Simulation summary

Q: What does r2SCAN+rVV10 with HSE06 band edges give for Ta<sub>2</sub>O<sub>5</sub>(111) on SiO<sub>2</sub>(110) [I-42d]?
A: The valence offset (film less substrate) is 0.518 eV and the conduction offset (film less substrate) is -2.62 eV.
Experimentally, the interface of SiO2 with Ta2O5 has a conduction band offset of 3.1 eV (in size, film).

Task: estimate the r2SCAN+rVV10 result for hexagonal NbN(10-10)/TbPO<sub>4</sub>(100).
Answer: shortest distance across 2.28 Å and interface dipole 0.268 eV

Task: estimate the r2SCAN with HSE06 band edges result for W3Al on amorphous Al2O3 (remark: a learned potential made the glass; doubtful).
Answer: hole barrier 4.55 eV

Task: estimate the r2SCAN+rVV10 with HSE06 band edges result for P2/c LuTaO4(010) on C2/c Nb2O5(111).
Answer: valence offset (film less substrate) 0.0469 eV and conduction offset (film less substrate) 1.65 eV

Q: What does r2SCAN+rVV10 give for NiSi(001)/rhombohedral MoS<sub>2</sub>(0001) (remark: this method failed a lab check: work of separation)?
A: The work of separation is 0.601 J/m².

Task: estimate the DFT-r2SCAN result for cubic sodium tungsten bronze (NaWO<sub>3</sub>).
Answer: computed band gap 0.0 eV

Q: What does r2SCAN+rVV10 with HSE06 band edges give for Fm-3m Pt(100) on I-42m Cu2ZnGeSe4(001) (remark: this method failed a lab check: a barrier's change between two metals on one substrate)?
A: The electron barrier is 0.0855 eV and the hole barrier is 0.710 eV.

Q: What does r2SCAN+rVV10 give for K(110)/SrTiO<sub>3</sub>(100) (remark: this method failed a lab check: work of separation)?
A: The work of separation is 1.11 J/m².

Task: estimate the r2SCAN+rVV10 result for monolayer SrFI stacked on monolayer MoTeSe.
Answer: binding energy 12.0 meV/Å², spacing 3.68 Å and interface dipole -0.114 eV

Task: estimate the r2SCAN+rVV10 with HSE06 band edges result for LiAlSi(100) on BaSnO<sub>3</sub>(100), lattice match 2.
Answer: valence offset (film less substrate) 3.15 eV and conduction offset (film less substrate) 1.03 eV

Q: What does r2SCAN+rVV10 give for Al-terminated Ti<sub>3</sub>AlC<sub>2</sub>(0001) with an In(101) overlayer?
A: The work of separation is 1.56 J/m², the work of adhesion (at most twice the metal's surface energy) is 1.03 J/m², the contact angle is 0 degrees and the spacing is 2.56 Å.

Task: estimate the r2SCAN+rVV10 with HSE06 band edges result for CoSi(111) deposited on GaGeTe(0001) (remark: this method failed a lab check: a barrier's change between two metals on one substrate).
Answer: electron barrier 0.313 eV and hole barrier 0.491 eV